Calculated properties

Calculations on C28H12F4N4O2S2 (P-1) with rVV10 (remark: doubtful: two programs disagree under rVV10) yield a me* of 1.74 mₑ.

Calculations on MgZn4Se4Te (Imm2) (-3.6% biaxial strain in the (001) plane) with DFT (r2SCAN) yield a me* of 0.14 mₑ.

With rSCAN, we obtain for post-aragonite CaCO3 (Pmmn) (at 8 GPa) (remark: doubtful) a me* of 1.80 mₑ.

Calculations on BeCu2I4 (beryllium copper iodide) (I-42m) with DFT (PBEsol) yield a me* of 0.23 mₑ.